Relaxed structures from a DFT study of these cases:
- bis(cyclopentadienyl)cobalt adsorbed on a full inhibitor layer of acetylacetone (enol) (bound by Hacac → C5H7O2* + ½ H2; 2.5 per nm²) on bare Ru(0001)
- the reaction CoCp2 → C10H9Co* + H* (by C-H scission; CoCp2 = bis(cyclopentadienyl)cobalt) at a full inhibitor layer of acetylacetone (enol) (bound by Hacac → C5H7O2* + ½ H2; 2.5 per nm²) on bare Ru(0001)
- the reaction [C5H6O2]H* + CoCp2 → [C5H6O2]Co(C5H5)* + CpH (CoCp2 = bis(cyclopentadienyl)cobalt) at a full inhibitor layer of acetylacetone (enol) (bound by Hacac → C5H7O2* + ½ H2; 2.5 per nm²) on bare Ru(0001)
- bis(cyclopentadienyl)cobalt adsorbed on a full inhibitor layer of acetylacetone (enol) (bound by Hacac → C5H7O2* + ½ H2; 2.5 per nm²), less one molecule per cell, on bare Ru(0001)
- the reaction CoCp2 → C10H9Co* + H* (by C-H scission; CoCp2 = bis(cyclopentadienyl)cobalt) at a full inhibitor layer of acetylacetone (enol) (bound by Hacac → C5H7O2* + ½ H2; 2.5 per nm²), less one molecule per cell, on bare Ru(0001)
- the reaction [C5H6O2]H* + CoCp2 → [C5H6O2]Co(C5H5)* + CpH (CoCp2 = bis(cyclopentadienyl)cobalt) at a full inhibitor layer of acetylacetone (enol) (bound by Hacac → C5H7O2* + ½ H2; 2.5 per nm²), less one molecule per cell, on bare Ru(0001)

They can include metastable forms and reference structures, such as a clean host or a free molecule. Learned potentials proposed many of the starting structures, and made any amorphous part.

A slab (C25CoH31O6Ru100), relaxed in r2SCAN+rVV10 with the first 50 atoms held:
163
Lattice="13.485 0 0 -6.7425 11.6784 0 0 0 27.5" pbc="T T F"
Ru 0 1.557 6
Ru 2.697 1.557 6
Ru 5.394 1.557 6
Ru 8.091 1.557 6
Ru 10.788 1.557 6
Ru -1.349 3.893 6
Ru 1.348 3.893 6
Ru 4.045 3.893 6
Ru 6.742 3.893 6
Ru 9.439 3.893 6
Ru -2.697 6.229 6
Ru 0 6.229 6
Ru 2.697 6.229 6
Ru 5.394 6.229 6
Ru 8.091 6.229 6
Ru -4.046 8.564 6
Ru -1.349 8.564 6
Ru 1.348 8.564 6
Ru 4.045 8.564 6
Ru 6.742 8.564 6
Ru -5.394 10.9 6
Ru -2.697 10.9 6
Ru 0 10.9 6
Ru 2.697 10.9 6
Ru 5.394 10.9 6
Ru 1.348 0.779 8.126
Ru 4.045 0.779 8.126
Ru 6.742 0.779 8.126
Ru 9.439 0.779 8.126
Ru 12.136 0.779 8.126
Ru 0 3.114 8.126
Ru 2.697 3.114 8.126
Ru 5.394 3.114 8.126
Ru 8.091 3.114 8.126
Ru 10.788 3.114 8.126
Ru -1.349 5.45 8.126
Ru 1.348 5.45 8.126
Ru 4.045 5.45 8.126
Ru 6.742 5.45 8.126
Ru 9.439 5.45 8.126
Ru -2.697 7.786 8.126
Ru 0 7.786 8.126
Ru 2.697 7.786 8.126
Ru 5.394 7.786 8.126
Ru 8.091 7.786 8.126
Ru -4.046 10.121 8.126
Ru -1.349 10.121 8.126
Ru 1.348 10.121 8.126
Ru 4.045 10.121 8.126
Ru 6.742 10.121 8.126
Ru 10.787 1.559 10.248
Ru -1.344 3.899 10.245
Ru 4.044 3.89 10.238
Ru 2.709 6.22 10.245
Ru 5.398 6.228 10.238
Ru -1.355 8.566 10.242
Ru 1.35 8.573 10.24
Ru -5.394 10.908 10.241
Ru -2.695 10.897 10.24
Ru 0.008 10.918 10.234
Ru 2.716 10.91 10.222
Ru 5.382 10.905 10.25
Ru 0.001 1.557 10.251
Ru 2.705 1.555 10.252
Ru 5.391 1.552 10.256
Ru 8.1 1.554 10.262
Ru 1.362 3.898 10.251
Ru 6.745 3.895 10.261
Ru 9.44 3.901 10.256
Ru -2.711 6.23 10.252
Ru 0.011 6.22 10.255
Ru 8.089 6.24 10.256
Ru -4.056 8.553 10.257
Ru 4.039 8.56 10.269
Ru 6.742 8.564 10.269
Ru -0.027 7.808 12.247
Ru 1.302 0.813 12.286
Ru 6.716 0.777 12.305
Ru 12.168 0.771 12.285
Ru 0.007 3.089 12.28
Ru 2.69 3.095 12.293
Ru 5.4 3.114 12.266
Ru 8.091 3.119 12.319
Ru 10.842 3.115 12.275
Ru -1.328 5.447 12.27
Ru 6.746 5.427 12.281
Ru -2.663 7.781 12.303
Ru 2.661 7.805 12.294
Ru 5.363 7.782 12.318
Ru -4.064 10.126 12.302
Ru -1.311 10.101 12.275
Ru 1.328 10.103 12.313
Ru 4.069 10.136 12.282
Ru 6.7 10.155 12.288
Ru 4.013 0.837 12.446
Ru 4.101 5.38 12.448
Ru 9.476 5.43 12.352
Ru 1.303 5.453 12.369
Ru 8.044 7.841 12.446
Ru 9.513 0.816 12.456
H -2.536 10.959 13.275
O 6.883 0.629 14.413
C 3.58 1.405 14.369
C 9.477 1.784 14.438
C 4.801 5.895 14.438
C 2.3 6.234 14.444
O 2.516 7.553 14.39
O -2.82 7.759 14.43
C 8.091 8.958 14.448
O -4.251 9.768 14.448
C 1.188 11.48 14.446
O 8.347 2.648 14.518
H 6.871 5.177 14.548
C 3.47 5.384 14.526
C 9.798 5.544 14.519
C -3.887 6.955 14.477
O 4.986 7.304 14.498
H -3.479 9.082 14.52
C 1.002 10.073 14.481
C 9.249 0.38 14.563
H 7.575 1.987 14.575
H 11.104 3.246 14.57
C 0.985 5.712 14.553
C 8.29 7.559 14.591
H 4.025 7.651 14.556
H 6.608 10.557 14.564
H 1.516 0.621 14.812
H -2.681 5.275 14.833
H 0.21 6.423 14.833
H 0.007 9.734 14.757
H 3.326 4.391 14.933
H 1.802 9.474 14.898
H 0.878 4.721 14.983
H 9.02 4.941 14.979
H 7.492 6.983 15.029
H 3.294 11.434 14.973
C 2.354 1.238 15.121
H 5.474 2.295 15.114
C 10.677 2.386 15.107
C 5.929 5.186 15.122
C 6.945 9.661 15.114
H 11.47 1.642 15.19
H 6.1 8.993 15.245
C 4.423 2.132 15.286
H 5.671 4.149 15.292
H -1.872 9.895 15.593
H 10.391 2.746 16.104
H 6.136 5.666 16.087
H 7.284 10.025 16.093
C 2.371 2.032 16.31
C 3.675 2.606 16.414
Co 3.792 0.641 16.488
C -2.102 10.46 16.482
H 6.478 0.008 16.771
H -4.197 9.853 16.947
H 1.56 2.151 17.014
C -1.246 11.404 17.115
H 4.037 3.24 17.21
C -3.333 10.445 17.197
C 4.803 0.275 18.235
C -3.23 11.361 18.285
H 5.176 1.044 18.894
H -4.011 11.595 18.992

A slab (C25CoH31O6Ru100), relaxed in r2SCAN+rVV10 with the first 50 atoms held:
163
Lattice="13.485 0 0 -6.7425 11.6784 0 0 0 27.5" pbc="T T F"
Ru 0 1.557 6
Ru 2.697 1.557 6
Ru 5.394 1.557 6
Ru 8.091 1.557 6
Ru 10.788 1.557 6
Ru -1.349 3.893 6
Ru 1.348 3.893 6
Ru 4.045 3.893 6
Ru 6.742 3.893 6
Ru 9.439 3.893 6
Ru -2.697 6.229 6
Ru 0 6.229 6
Ru 2.697 6.229 6
Ru 5.394 6.229 6
Ru 8.091 6.229 6
Ru -4.046 8.564 6
Ru -1.349 8.564 6
Ru 1.348 8.564 6
Ru 4.045 8.564 6
Ru 6.742 8.564 6
Ru -5.394 10.9 6
Ru -2.697 10.9 6
Ru 0 10.9 6
Ru 2.697 10.9 6
Ru 5.394 10.9 6
Ru 1.348 0.779 8.126
Ru 4.045 0.779 8.126
Ru 6.742 0.779 8.126
Ru 9.439 0.779 8.126
Ru 12.136 0.779 8.126
Ru 0 3.114 8.126
Ru 2.697 3.114 8.126
Ru 5.394 3.114 8.126
Ru 8.091 3.114 8.126
Ru 10.788 3.114 8.126
Ru -1.349 5.45 8.126
Ru 1.348 5.45 8.126
Ru 4.045 5.45 8.126
Ru 6.742 5.45 8.126
Ru 9.439 5.45 8.126
Ru -2.697 7.786 8.126
Ru 0 7.786 8.126
Ru 2.697 7.786 8.126
Ru 5.394 7.786 8.126
Ru 8.091 7.786 8.126
Ru -4.046 10.121 8.126
Ru -1.349 10.121 8.126
Ru 1.348 10.121 8.126
Ru 4.045 10.121 8.126
Ru 6.742 10.121 8.126
Ru 10.787 1.558 10.249
Ru -1.344 3.899 10.244
Ru 4.044 3.889 10.238
Ru 2.709 6.22 10.245
Ru 5.398 6.228 10.238
Ru -1.354 8.566 10.242
Ru 1.349 8.573 10.24
Ru -5.395 10.908 10.24
Ru -2.694 10.897 10.24
Ru 0.008 10.917 10.235
Ru 2.716 10.91 10.223
Ru 5.382 10.905 10.249
Ru 0.001 1.557 10.251
Ru 2.705 1.555 10.252
Ru 5.39 1.551 10.257
Ru 8.1 1.554 10.262
Ru 1.362 3.897 10.251
Ru 6.745 3.895 10.26
Ru 9.44 3.901 10.256
Ru -2.71 6.23 10.253
Ru 0.011 6.22 10.255
Ru 8.089 6.24 10.258
Ru -4.055 8.553 10.257
Ru 4.04 8.56 10.269
Ru 6.742 8.564 10.27
Ru -0.027 7.808 12.248
Ru 1.302 0.813 12.285
Ru 6.717 0.778 12.305
Ru 12.169 0.77 12.284
Ru 0.007 3.089 12.28
Ru 2.691 3.093 12.294
Ru 5.4 3.115 12.266
Ru 8.09 3.12 12.319
Ru 10.842 3.115 12.275
Ru -1.328 5.447 12.271
Ru 6.746 5.427 12.281
Ru -2.662 7.782 12.303
Ru 2.661 7.804 12.294
Ru 5.363 7.782 12.318
Ru -4.064 10.127 12.297
Ru -1.312 10.101 12.276
Ru 1.328 10.103 12.313
Ru 4.069 10.136 12.282
Ru 6.701 10.155 12.29
Ru 4.013 0.835 12.45
Ru 4.099 5.381 12.448
Ru 9.476 5.432 12.352
Ru 1.304 5.452 12.368
Ru 8.046 7.838 12.441
Ru 9.512 0.815 12.454
H -2.508 10.974 13.291
O 6.888 0.629 14.414
C 3.58 1.408 14.37
C 9.479 1.791 14.435
C 4.802 5.896 14.437
C 2.3 6.233 14.443
O 2.514 7.552 14.39
O -2.823 7.761 14.43
C 8.09 8.968 14.449
O -4.251 9.775 14.447
C 1.196 11.484 14.447
O 8.348 2.652 14.517
H 6.876 5.188 14.546
C 3.472 5.383 14.525
C 9.789 5.549 14.519
C -3.892 6.961 14.475
O 4.987 7.305 14.5
H -3.48 9.089 14.519
C 1.014 10.076 14.483
C 9.256 0.387 14.563
H 7.577 1.988 14.574
H 11.102 3.26 14.562
C 0.985 5.709 14.553
C 8.286 7.568 14.589
H 4.027 7.652 14.557
H 6.603 10.565 14.557
H 1.51 0.636 14.812
H -2.691 5.28 14.837
H 0.21 6.419 14.833
H 0.022 9.733 14.764
H 3.329 4.391 14.934
H 1.819 9.483 14.899
H 0.881 4.717 14.982
H 9.009 4.949 14.98
H 7.486 6.995 15.028
H 3.303 11.444 14.974
C 2.353 1.246 15.123
H 5.479 2.287 15.117
C 10.68 2.397 15.099
C 5.932 5.186 15.118
C 6.944 9.671 15.111
H 11.475 1.656 15.179
H 6.1 9.002 15.245
C 4.427 2.129 15.288
H 5.678 4.146 15.275
H -1.872 9.89 15.598
H 10.396 2.757 16.097
H 6.133 5.657 16.088
H 7.282 10.041 16.088
C 2.375 2.038 16.313
C 3.681 2.606 16.416
Co 3.789 0.642 16.49
C -2.102 10.458 16.485
H 6.475 0.011 16.765
H 1.565 2.162 17.017
H -4.195 9.847 16.956
C -1.247 11.404 17.114
H 4.046 3.239 17.212
C -3.331 10.442 17.202
C 4.804 0.277 18.234
C -3.229 11.361 18.288
H 5.176 1.049 18.889
H -4.009 11.595 18.996

A slab (C25CoH31O6Ru100, net moment 1.1 μB), relaxed in r2SCAN+rVV10 with the first 50 atoms held:
163
Lattice="13.485 0 0 -6.7425 11.6784 0 0 0 27.5" pbc="T T F"
Ru 0 1.557 6
Ru 2.697 1.557 6
Ru 5.394 1.557 6
Ru 8.091 1.557 6
Ru 10.788 1.557 6
Ru -1.349 3.893 6
Ru 1.348 3.893 6
Ru 4.045 3.893 6
Ru 6.742 3.893 6
Ru 9.439 3.893 6
Ru -2.697 6.229 6
Ru 0 6.229 6
Ru 2.697 6.229 6
Ru 5.394 6.229 6
Ru 8.091 6.229 6
Ru -4.046 8.564 6
Ru -1.349 8.564 6
Ru 1.348 8.564 6
Ru 4.045 8.564 6
Ru 6.742 8.564 6
Ru -5.394 10.9 6
Ru -2.697 10.9 6
Ru 0 10.9 6
Ru 2.697 10.9 6
Ru 5.394 10.9 6
Ru 1.348 0.779 8.126
Ru 4.045 0.779 8.126
Ru 6.742 0.779 8.126
Ru 9.439 0.779 8.126
Ru 12.136 0.779 8.126
Ru 0 3.114 8.126
Ru 2.697 3.114 8.126
Ru 5.394 3.114 8.126
Ru 8.091 3.114 8.126
Ru 10.788 3.114 8.126
Ru -1.349 5.45 8.126
Ru 1.348 5.45 8.126
Ru 4.045 5.45 8.126
Ru 6.742 5.45 8.126
Ru 9.439 5.45 8.126
Ru -2.697 7.786 8.126
Ru 0 7.786 8.126
Ru 2.697 7.786 8.126
Ru 5.394 7.786 8.126
Ru 8.091 7.786 8.126
Ru -4.046 10.121 8.126
Ru -1.349 10.121 8.126
Ru 1.348 10.121 8.126
Ru 4.045 10.121 8.126
Ru 6.742 10.121 8.126
Ru 10.777 1.55 10.249
Ru -0.009 1.563 10.224
Ru 2.691 1.561 10.236
Ru 1.363 3.895 10.248
Ru -2.7 6.226 10.248
Ru 5.397 6.223 10.239
Ru 1.351 8.576 10.246
Ru -5.395 10.893 10.235
Ru 0.009 10.916 10.236
Ru 2.708 10.904 10.222
Ru 5.389 10.903 10.241
Ru 5.385 1.567 10.252
Ru 8.101 1.552 10.265
Ru -1.344 3.893 10.255
Ru 4.047 3.906 10.26
Ru 6.747 3.89 10.265
Ru 9.44 3.895 10.259
Ru 0.011 6.216 10.257
Ru 2.715 6.217 10.253
Ru 8.095 6.234 10.269
Ru -4.048 8.553 10.264
Ru -1.344 8.569 10.253
Ru 4.052 8.558 10.263
Ru 6.757 8.563 10.273
Ru -2.705 10.897 10.256
Ru 12.134 0.743 12.276
Ru 1.301 0.758 12.33
Ru 4.01 0.75 12.318
Ru 6.689 0.795 12.294
Ru -0.019 3.105 12.282
Ru 5.407 3.128 12.274
Ru 8.091 3.109 12.323
Ru 10.833 3.1 12.274
Ru -1.325 5.415 12.267
Ru 6.741 5.42 12.282
Ru -2.641 7.788 12.295
Ru -0.004 7.769 12.257
Ru 2.698 7.838 12.289
Ru 5.414 7.803 12.311
Ru -4.053 10.105 12.277
Ru -1.357 10.129 12.271
Ru 1.292 10.111 12.311
Ru 4.089 10.141 12.278
Ru 6.696 10.141 12.275
Ru 2.706 3.094 12.366
Ru 9.483 5.43 12.354
Ru 1.313 5.489 12.352
Ru 8.096 7.805 12.372
Ru 9.486 0.806 12.48
Ru 4.102 5.422 12.511
H -2.769 11.64 14.192
C 1.724 0.519 14.424
O 6.721 0.689 14.408
C 1.107 1.804 14.409
C 3.422 2.156 14.449
C 4.912 6.004 14.448
O 2.72 7.79 14.402
C 0.668 10.084 14.421
C 0.971 11.479 14.44
C 9.383 1.691 14.477
O 8.307 2.625 14.529
C 2.144 2.82 14.457
C 9.74 5.488 14.517
C 1.061 6.091 14.47
C 2.438 6.493 14.468
C -3.889 6.894 14.454
O 5.188 7.403 14.492
O -2.713 7.621 14.5
C 9.069 0.297 14.565
C 3.191 0.713 14.559
H 7.49 2.026 14.588
H 6.93 5.154 14.576
C 3.558 5.585 14.603
H 4.261 7.811 14.576
H -0.382 9.867 14.65
H 11.041 3.084 14.711
H 0.379 6.919 14.688
C 8.378 7.637 14.667
H 0.099 1.988 14.766
H 4.342 2.61 14.795
H -2.754 5.177 14.838
H -2.988 8.565 14.752
H -5.541 11.334 14.783
H 1.943 3.756 14.944
H 7.507 7.063 14.931
H 1.375 9.396 14.875
H 8.934 4.918 14.964
H 0.777 5.187 15
H 3.067 11.299 14.978
H 3.407 4.649 15.113
C 5.985 5.208 15.138
H 6.496 9.937 15.118
H 11.35 1.432 15.248
C 10.589 2.212 15.201
C -5.084 8.946 15.192
O -3.993 9.653 15.155
H 5.66 4.176 15.272
C 7.177 9.488 15.859
H 6.206 5.643 16.122
H 10.305 2.512 16.218
Co -3.368 11.242 16.161
H 6.617 8.686 16.336
H 7.455 10.249 16.589
H 5.546 1.178 16.685
H -0.846 10.23 17.112
C 4.846 0.523 17.181
C -1.712 10.809 17.394
C 3.557 0.894 17.701
H 3.129 1.886 17.682
C -2.901 10.317 18.003
H -3.103 9.281 18.235
C -3.798 11.403 18.221
H -4.773 11.339 18.679
